DFT results

Crystal & Symmetry & Case & Functional & Remark & Result & observed \\
\hline
thortveitite-type YDS & - & biaxial ε$_∥$ = -1%, (100) plane & r2SCAN & - & strain energy per atom 1.833 meV/atom; average in-plane stress (tensile positive) -2.002 GPa & - \\
Sc$_2$Fe$_7$P$_4$ & Pmn2$_1$ & - & PBE & - & mean atomic volume 12.5 Å^3/atom & - \\
Mg$_2$Zn$_3$O$_5$ & R3m & - & LDA & - & formation enthalpy -2.21 eV atom⁻¹ & - \\
TiSnSe4 & - & sheet, +1% biaxial strain in its plane & PBE & - & calculated E$_g$ 0.00 eV & - \\
BaPbSn2O6 & P4/mmm & +1% uniaxial strain along [001], other dimensions held & r2SCAN & doubtful & directionally averaged hole effective mass (harmonic mean) 1.448 m_0 & - \\
LaIrSi3 & I4mm & -1.5% biaxial strain in the (110) plane & r2SCAN & - & lowest ω$_{opt}$(Γ) (< 0 if imaginary) 113.7 cm^-1 & - \\
ferroelectric LiTaO3 & R3c & - & PBE0@PBE & - & calculated min. direct gap 6.348 eV & smallest direct gap = 4.9 eV (298 K) \\
Ba2TiSnO6 & Amm2 & +2.4% uniaxial strain along [100], other dimensions held & PBEsol & - & lowest ω$_{opt}$(Γ) (< 0 if imaginary) 89.71 cm^-1; ε$_∞$ (isotropic average) 5.165; polarization-averaged long-wavelength refractive index 2.273 & - \\